1. amorphous SiO2 with 4.1 OH per nm², reaction O-H* + HfCp2Cl2 → O-Hf(C5H5)Cl2* + CpH (HfCp2Cl2 = dichlorobis(cyclopentadienyl)hafnium) at a full inhibitor layer of acetic acid (bound by AcOH + OH* → C2H3O2* + H2O; 3.4 per nm²), 1.45 nm² cell, gas at 10 Pa: transition-state theory on HSE06-D3(BJ)//r2SCAN+rVV10 (remark: not checked against measurements; a spectator ligand has slipped on or left its metal; one patch of a glass that a learned potential made; the slab has a lower form; with estimated vibrations) log10 of the net rate per site in s⁻¹ at 150 °C, for this reaction in the absence of competing ones -35.0, log10 of the net rate per site in s⁻¹ at 250 °C, for this reaction in the absence of competing ones -28.9, log10 of the net rate per site in s⁻¹ at 350 °C, for this reaction in the absence of competing ones -24.8